h-boron nitride (space group P6₃/mmc, hexagonal), C_B–C_N pair, at the measured lattice, charge 0, atom: B with 2 N at 1.44 to 1.45 Å and 1 C at 1.50 Å, 1.5 Å from the defect
functional: r2SCAN ΔSCF
remark: such values missed their lab check, which had only other elements
B 1s core-electron binding energy shift (ΔCEBE) relative to the pristine lattice: -1.19 eV
B 1s BE shift due to initial-state effects, relative to the perfect lattice: -0.96 eV
screening contribution to the B 1s binding-energy shift with respect to the pristine crystal: -0.23 eV

non-crystalline GeS₂, reaction S-S + H2 → S-H + H-S of one molecule with one S-S bond, arithmetic mean across 2 typical bonds
functional: rev-vdW-DF2 on r2SCAN+rVV10 geometries
remark: the same calculation in r2SCAN+rVV10 missed its lab check on reaction energies; a learned potential made the glass; many such bonds gave no path; at some sites it includes a lasting rearrangement of the glass
reaction energy relative to the gas-phase molecule and the pristine glass (negative = exothermic): -0.62 eV

bare GaAs(110), Cl atom (bonded to As of the surface) of reacted Cl2 (split into Cl (on As) and Cl (on Ga)), coverage 0.74 per nm²
functional: HSE06 ΔSCF on r2SCAN+rVV10 geometries
remark: its lab check passed, but had no case like this; other products may be lower
binding energy Eb of the chlorine 2p3/2 level with respect to the vacuum level of the surface without adsorbates (calibrated to one measured line): 203.67 eV

m-hafnium dioxide, Ca_Hf–W_Hf pair, charge -1, spin 1/2, about C1 symmetry, nucleus: Ca with 7 O at 2.20 to 2.41 Å, part of the defect, 3.28 Å from the atom with the most spin
functional: HSE
⁴³Ca nuclear quadrupole coupling constant: -1.87 MHz
asymmetry parameter η: 0.78
Voronoi spin population of the atom: 0.001 electrons
PAW-sphere s spin population of the atom: 0.001 electrons

amorphous Ga₂O₃ (a-Ga₂O₃), O atom (bonded to 3 Ga; to 2 Ga without the defect; 3.34 Å from the defect) at an O vacancy (charge +2; the missing O was bonded to 3 Ga; nearest metals Ga at 2.0 Å, Ga at 2.2 Å, Ga at 2.6 Å, Ga at 3.1 Å and Ga at 3.4 Å)
functional: r²SCAN
remark: not checked against measurements; a learned potential made the glass; without the cell's charged background, about 0.2 eV higher per unit of positive charge; with the core hole its sign may differ
O 1s BE shift (initial state only) vs. mean O BE of the defect-free film: -0.10 eV
O 1s binding energy shift without final-state effects, relative to the same atom in the absence of the defect: 0.65 eV

Ge_2Si≡Ge• centre near the interface of SiO₂ on relaxed Si₀.₂₅Ge₀.₇₅(001), 0.5 Å into the Si0.25Ge0.75 from interface 2, total charge 0, reaction: Ge• + HF → Ge-F + H
functional: r²SCAN
remark: one path at one site in one model; the released atom ends up bonded, not free; not checked against measurements
activation energy of the forward reaction: 1.21 eV
energy of the transition state relative to the final state: 1.39 eV
energy difference between final and initial states, E_f − Ei: -0.18 eV

first intermediate in the aqueous oxidation of the Si-B bond of SiH2(OH)-BH3⁻ (a cluster model of boron-doped silicon) by H2SO5, 3 further explicit waters, etchant at 1 mol/L, its parts already together, multistep oxidation; at this point: with the bond whole
functional: ωB97M-V/SMD//B3LYP-D4
bond order (Wiberg) of the Si–B linkage to the departing fragment: 0.37
IAO charge on the central Si atom: 1.24 e
IAO partial charge of the leaving boron atom: -0.36 e

Ge-H bond cleavage in GeH₂(SiH₃)-H (SiGe cluster model) by aqueous NH₂O⁻, associative pathway, 3 additional explicit waters, etchant concentration 1 mol/L
functional: r2SCAN-D4/SMD//B3LYP-D4
remark: this method missed its lab check; ωB97M-V's barriers for Ge and SiGe are far above those from measured etch rates
activation free energy at 25 °C (largest rise from the reactants or any earlier minimum): 110.5 kJ mol⁻¹
log10 k (Eyring, per bond, k in s⁻¹, 25 °C, 1 M etchant): -6.6

rock salt AlN with Mg on 18.8% of the cation sites and compensating vacancies on 6.25% of the N sites, stress-free, one quasi-random Al39Mg9N45 cell
functional: r2SCAN+rVV10
remark: not checked against measurements
lattice constant a: 4.105 Å

aluminium nitride, S_N–Si_Al pair, charge +1, spin 1/2, about Cs symmetry, nucleus: Al with 4 N at 1.88 to 1.91 Å, 3.17 Å from the atom with the most spin, mean of 2 alike
functional: PBEsol on HSE06 geometries
²⁷Al CQ: 2.38 MHz
Voronoi spin population of the atom: 0.012 electrons

cubic RuTi (space group Pm3̄m, cubic), Au_Ti center, chemical potentials bounded by the elemental phases or spontaneous vacancy formation, competing compounds not considered
functional: r²SCAN
remark: not checked against measurements; may not be converged with the cell's size
solution energy of Au under Ru-rich conditions, relative to bulk Au: 0.76 eV
solution energy of Au under Ti-rich conditions, relative to bulk Au: 2.46 eV

clean Ge(111) 2×2 surface with Ge adatoms, reaction SbH3(g) → SbH2* + H* (dissociative adsorption; SbH2 goes to the Ge adatom and H to the Ge rest atom) at an adatom and the nearest rest atom (bare Ge and bare Ge), A = 1.66 nm² per surface cell
functional: transition-state theory on RPBE//r2SCAN+rVV10
remark: r2SCAN+rVV10 missed its lab check on barriers; a barrierless path may exist; a lower path may exist
log10 of the rate in s⁻¹ per unoccupied site for gas-phase reactant at 1 Torr crossing the barrier at 300 °C: -1.9
log10 of the rate in s⁻¹ per unoccupied site for gas-phase reactant at 1 Torr crossing the barrier at 400 °C: -1.3
log10 of the rate in s⁻¹ per unoccupied site for gas-phase reactant at 1 Torr crossing the barrier at 500 °C: -0.8

O vacancy near the interface of SiO₂ deposited on the polar faces of Al₀.₂₅Ga₀.₇₅N, within amorphous SiO₂, 2.6 Å from interface 1 (Al₀.₂₅Ga₀.₇₅N (0001), metal face, against SiO₂), 2 Si neighbours at the site
functional: HSE
remark: one site in one model
total spin magnetization in charge state +2: 0.00 Bohr magnetons
d_min(Si–Si) across the vacancy, q = +2: 3.98 Å

polar orthorhombic ZrO₂ (S.G. 29, Pca21), 1.56% O site vacancies, uncompensated, (001) film at +2% biaxial strain, Zr32O63 cell, lowest unconstrained path found for polarization reversal in 32 formula units
functional: r²SCAN
remark: not checked against measurements; the path passes a structure below both polar states; a path that begins at a vacancy wasn't tried
polarization switching barrier: 13.4 meV per formula unit

the reaction SiH2Cl2* → SiHCl2* + H* on Si-terminated CoSi2(111) precovered with 3.6 CO per nm², 1.12 nm² cell
functional: rev-vdW-DF2
TS Si···H distance (bond cleavage): 1.73 Å
absolute value of the transition-state imaginary frequency, frozen slab: 515 1/cm
q_Bader(ads) at the TS: -0.26 e
ZPVE correction to the forward barrier height: -0.07 eV

cubic elemental silicon (space group Fd3̄m, cubic), Ag interstitial at the 90° Shockley partial dislocation, Burgers vector 1/6⟨112⟩, line along ⟨110⟩, glide plane (111), core structure: glide set, with the single-period reconstruction, one defect per 15.4 Å of line
functional: HSE06 on r2SCAN geometries
remark: the same calculation in r2SCAN missed its lab check; the clean core has a lower form, which was corrected for
segregation energy to the dislocation with EF at VBM + 0.1 eV, sign chosen so that positive means attraction: 1.00 eV
segregation energy to the dislocation with EF at VBM + 0.98 eV, sign chosen so that positive means attraction: 1.15 eV

a-InZnO (In:Zn = 1:5), H atom (of a hydroxyl; nearest O at 0.977 and 2.07 Å; its O has Zn at 2.04 Å (which has 4 O), Zn at 2.06 Å (4 O), Zn at 2.09 Å (4 O)) at interstitial H (charge -1; as a hydroxyl; nearest metals Zn at 2.4 Å, Zn at 2.4 Å, Zn at 2.5 Å, Zn at 2.6 Å and Zn at 2.6 Å)
functional: HSE06 on r2SCAN geometries
remark: such values missed their lab check, which had only other elements; a learned potential made the glass; it may ionize in a larger cell; metals trap two of the electrons, and in HSE06 such forms are almost never as stable as charge +1; includes a lasting rearrangement of the glass
²H C_Q: 0.260 MHz
electric field gradient asymmetry parameter: 0.01

interstitial H near the Al₂O₃/Ge(001) interface, interface 2, lower Ge (001) face/Al₂O₃, 7.0 Å on the Ge side, 2 Ge coordination for charge +1, 1 Ge coordination for charge -1
functional: HSE
remark: one site in one model; a metastable level; this method missed its lab check; includes rebonding
ΔQ (0/-1): 9.9 amu^½ Å

monoclinic zirconium oxide (space group P2₁/c, monoclinic), C_O–N_O pair, charge +1, at a 3-fold site of O, C1 symmetry, local vibrational mode: the only one, mainly a stretch of N-C
functional: r²SCAN
remark: its lab check passed, but had no case like this
harmonic wavenumber shift Δν for ¹⁵N-for-¹⁴N substitution at the defect's nitrogen atom: -21.7 1/cm
harmonic isotope shift ν(¹³C) − ν(¹²C) for substitution of the defect C atom: -33.1 1/cm

interstitial Ir in amorphous Y₂O₃, q = +1, midgap Fermi level, mean over the most stable site in each supercell
functional: HSE06 on r2SCAN geometries
remark: not checked against measurements; a learned potential made the glass; the glass settled further in some cells
solution energy relative to a free Ir atom: -5.17 eV

Hf-site In near the a-HfO₂/a-InGaZn₄O₇ interface, 6.0 Å deep in the a-HfO₂ layer measured from interface 2, bonded to 6 O
functional: HSE
remark: one site in one model; shallow levels aren't counted
stable charge state at the VBM of amorphous InGaZn₄O₇: 1 e
stable charge state with the Fermi level at the conduction band minimum of a-InGaZn₄O₇: -1 e

reactant adduct in the vapor-phase ligand-exchange step ReF₆ + AlCl₃ → ReClF₅ + AlCl₂F, multiplicity = 2
functional: ωB97M-V//ωB97X-D3(BJ)
remark: not checked against measurements; strong spin-orbit coupling is left out
ΔH(298 K) relative to separated reactants: -45.4 kJ mol⁻¹

reaction MoH2(cyclo[CCHCHCHCH])(Cp)* → MoH2(Cp)* + cyclo[CCHCHCHCH]* on Si-terminated Mo5Si3(110)
functional: rev-vdW-DF2
remark: this method missed its lab check
transition-state energy relative to the adsorbed reactant: 0.50 eV

reaction Ir(hfac)(CO)2* → Ir(CO)2* + hfac* on Ir(211) precovered with 7.7 O per nm², 1.82 nm² cell, hfac: hexafluoroacetylacetonate
functional: r2SCAN+rVV10//rev-vdW-DF2
remark: the same calculation in rev-vdW-DF2 missed its lab check on clean surfaces' barriers; it binds differently on the clean surface
change in transition-state energy from the clean surface, with both energies relative to the gas: 3.67 eV